Computed values

formula; symmetry; system; theory; average volume per atom [Å³/atom]
Lu2TaNbO8; P2; -2.25% uniaxial strain parallel to [100]; MACE-MPA-0+D3(BJ) (machine-learned potential); 11.7
MgCdZn2O4; R3m; under biaxial strain of +0.75% in the (0001) plane; DFT (PBE); 13.5